film of Tb on CdS(0001) | r2SCAN with HSE06 band edges (remark: this method failed a lab check: a barrier's change between two contacts on one III–V crystal; this method failed a lab check: a barrier's change between two nitrides or other such compounds on Si or Ge; 4f levels left out) | electron barrier height -0.31 eV | hole barrier height 2.47 eV
HgI2(001) (P4_2/nmc) with a TiSi(210) (Pnma) overlayer | r2SCAN+rVV10 with HSE06 band edges (remark: this method failed a lab check: a barrier's change between two metals on one substrate) | electron barrier height 0.49 eV | hole barrier height 1.28 eV